Calculated properties

At the r²SCAN+rVV10 level, PuP2S6 (P42/m) shows an elastic constant (C16) of -1.5 GPa.

According to r²SCAN+rVV10, BiAlSe3 (Ama2) (remark: elastically unstable) has an elastic constant (C44) of -7.9 GPa, an elastic constant (C55) of 24.1 GPa and an elastic constant (C66) of -3.2 GPa.

At the r²SCAN level, V5Mo (Cmmm) shows an elastic constant (C44) of 24.6 GPa, an elastic constant (C55) of 35.6 GPa and an elastic constant (C66) of 87.2 GPa.

According to r²SCAN, Sr2Pd4AlSn3 (P-4m2) has an elastic constant (C11) of 118 GPa, an elastic constant (C12) of 48.9 GPa, an elastic constant (C13) of 75.6 GPa, an elastic constant (C33) of 111 GPa, an elastic constant (C44) of 22.1 GPa and an elastic constant (C66) of 18.3 GPa.